According to r2SCAN+rVV10, a free-standing (110) slab of tetragonal (P42/nmc) ZrO2 with 6 cation layers (hkl in the 3.6 × 3.6 × 5.2 Å cell setting, O → 2 F substitution at a coverage of 2 per 26 Å² on each surface) (remark: not checked against measurements; the bare film is only metastable; it may have no barrier to the lower form; only metastable) has a surface reaction energy for HF on the bare film, per O swapped for 2 F with H2O eliminated (negative if downhill) of -2.855 eV and a shift in bulk-based ionization potential from the bare-slab value (averaged over both surfaces) of 0.15 eV.

According to one-shot HSE06 on r2SCAN+rVV10 orbitals and geometries, a free-standing (110) slab of tetragonal (P42/nmc) Hf0.5Zr0.5O2 with 8 cation layers (orientation referred to a 3.6 Å × 3.6 Å × 5.2 Å cell, cation planes alternately Hf and Zr, 2 surface O per 26 Å² on each face replaced with 2 F apiece) (remark: not checked against measurements; the bare film is only metastable; it may have no barrier to the lower form; only metastable) has a surface reaction energy for HF on the bare film, per O swapped for 2 F with H2O eliminated (negative if downhill) of -2.489 eV and a shift in bulk-based ionization potential from the bare-slab value (averaged over both surfaces) of 0.24 eV.

At the one-shot HSE06 on r2SCAN+rVV10 orbitals and geometries level, a Pca2_1 HfO2 (101) slab in vacuum (8 cation layers) (P along c, 1 Cl⁻ added to the P+ surface and 1 H⁺ to the P− surface per 36 Å²) (remark: not checked against measurements; the bare film is only metastable) shows an adsorption energy ΔE_ads of HCl on the bare slab, normalized per pair of surface charges added (negative if stabilizing) of -3.559 eV.